Calculated properties

DFT-LDA predicts that Ba2SrNP in P4/mmm has a computed band gap of 0.0 eV. r2SCAN+SOC gives GaIn3As4 in P2/m (at 3 GPa) a D(E) averaged from about 0.2 eV below to about 0.2 eV above EF of 0.343 states/eV per atom. hybrid DFT (HSE06) gives Ge2Si3C3 in P3m1, trigonal ([11-20]–[1-100] shear strain: +4.5%) a computed band gap of 0.0 eV. DFT (r2SCAN) predicts that YNi3Cu2 in P6/mmm (+1.5% biaxial strain in the (0001) plane) has a strain component in the direction normal to (0001) of -1.031 %. DFT-LDA gives half-Heusler CuMgBi (at p = 3 GPa) a D(E) averaged from about 0.2 eV below to about 0.2 eV above EF of 0.183 states/eV per atom and an average electron speed at the Fermi level of 8.113 10⁵ m/s. TM gives Mg2ZrO4 in C2/m, monoclinic a computed band gap of 3.8 eV. PBEsol+SOC predicts that CrRu2In in R-3m (remark: not the ground state) has a net magnetization of 0.0 μB/atom. DFT (PBEsol) gives RbScHgBr6 in P312, trigonal a shear modulus (VRH average) of 3.58 GPa, a modulus of elasticity (Hill average) of 9.82 GPa, a second-order elastic constant C11 of 25.97 GPa, a second-order elastic constant C12 of 15.88 GPa and a second-order elastic constant C13 of 9.85 GPa.